HfNb₃O₈ in #47 | r²SCAN | ΔH_f -3.03 eV/atom
Bi₄Mg₂Sr₃ in #12 | GGA-PBEsol | ΔH_f -0.71 eV/atom
AlFeMn₂Ta₂ in #63 | GGA-PBEsol | ΔH_f -0.32 eV/atom
CdHg₂Se₆Zn₃ in #25 | WC (remark: doubtful: it includes the strain energy of another functional's geometry) | ΔH_f -0.46 eV/atom
MnPt₆Zn in #123 | SevenNet-0 (machine-learned potential) | ΔH_f -0.32 eV/atom
InSbSn in #186 | GGA-PBEsol | ΔH_f -0.01 eV/atom
TaTiRh2 in P4/mmm | RPA@r2SCAN | ΔH_f -0.52 eV/atom
PtAgCu2 in P2/m | DFT-LDA | ΔH_f 0.03 eV/atom
CaYSeS in R3m | r²SCAN | ΔH_f -2.25 eV/atom
Al₄Ce₂PdPt₅ in #65 | HSE (remark: doubtful) | ΔH_f -1.33 eV/atom
AgH₄NTe₄W in #82 | r2SCAN+D3(BJ) | ΔH_f -0.13 eV/atom
CrIr₂Zn in #123 | RPA@r2SCAN (remark: doubtful: it includes the strain energy of another functional's geometry) | ΔH_f -0.24 eV/atom